{"compound": "cerium-doped Hf0.5Zr0.5O2, antipolar orthorhombic phase (Pbca), dopant concentration 3.12% of cation sites", "system": "σ = 0, single SQS configuration, Zr16Hf15CeO64", "method": "r2SCAN+rVV10", "effective coordination number of Ce": 6.8, "mean bond length of Ce [Å]": 2.260, "effective coordination number of Hf": 6.9, "mean bond length of Hf [Å]": 2.137, "effective coordination number of Zr": 6.8, "mean bond length of Zr [Å]": 2.149}
{"compound": "tetragonal P42/nmc Hf0.5Zr0.5O2 with Ce substituting 6.25% of the cations", "system": "film constrained in plane to the (001) net of the polar phase, biaxially strained by 0%, own lowest-energy orientation, alloy modeled by one Hf15Zr15Ce2O64 SQS", "method": "r2SCAN+rVV10", "effective coordination number of Ce": 7.5, "mean bond length of Ce [Å]": 2.293, "effective coordination number of Hf": 6.3, "mean bond length of Hf [Å]": 2.134, "effective coordination number of Zr": 6.5, "mean bond length of Zr [Å]": 2.150}
{"compound": "cerium-doped ZrO2, antipolar orthorhombic phase (Pbca), dopant concentration 6.25% of cation sites", "system": "film constrained in plane to the (001) net of the polar phase, biaxially strained by -3%, own lowest-energy orientation, alloy modeled by one Zr30Ce2O64 SQS", "method": "r2SCAN+rVV10", "effective coordination number of Ce": 6.8, "mean bond length of Ce [Å]": 2.257, "effective coordination number of Zr": 6.8, "mean bond length of Zr [Å]": 2.145, "effective coordination number of O": 3.4, "mean bond length of O [Å]": 2.148}
{"compound": "polar orthorhombic (Pca21) HfO2 with Ce on 6.25% of the cation sites", "system": "(111) film at 0% biaxial strain, one quasi-random Hf30Ce2O64 cell", "method": "r2SCAN+rVV10", "effective coordination number of Ce": 6.7, "mean bond length of Ce [Å]": 2.261, "effective coordination number of Hf": 6.8, "mean bond length of Hf [Å]": 2.135, "effective coordination number of O": 3.4, "mean bond length of O [Å]": 2.139}